First-principles data

With LAK on r2SCAN geometries, we obtain for a Zn atom (bonded to 4 O at 1.90 to 2.00 Å) in non-crystalline In–Ga–Zn oxide with [In]:[Ga]:[Zn] = 1:1:2 (pristine structure from quench run 8) (remark: such values missed their lab check; a learned potential made the glass) a ⁶⁷Zn quadrupole coupling constant (C_Q) of -10.7 MHz. With PBEsol on rescaled r2SCAN geometries, we obtain for a substrate-free layer, 0.49 nm thick, parallel to the (100) plane of Al2Pt in Fm-3m, No. 225 (3-atomic-layer slab, Al termination on both surfaces, 300 K, current ∥ [011]) (remark: not checked against measurements) a Sharvin conductance per unit width with EF shifted by -0.2 eV of 4.75 G₀/nm, a Sharvin conductance per unit width with EF shifted by -0.1 eV of 4.74 G₀/nm, a Sharvin conductance per unit width with EF shifted by +0.1 eV of 4.59 G₀/nm and a Sharvin conductance per unit width with EF shifted by +0.2 eV of 4.70 G₀/nm.